First-principles data

tetragonal Zr2PtNiGe2 (P-4m2, #115) | r2SCAN+rVV10 | calculated minimum direct band gap 0.829 eV
trigonal ordered Ge0.375Si0.625 (P3m1, #156) | DFT-LDA | calculated minimum direct band gap 0.436 eV
monoclinic MgCd2Se3 (P2_1, #4) | vdW-DF | calculated minimum direct band gap 1.470 eV
rhombohedral ordered Ge0.2Si0.8 (R3m, #160), +1% axial strain in the [0001] direction | PW91 | calculated minimum direct band gap 1.270 eV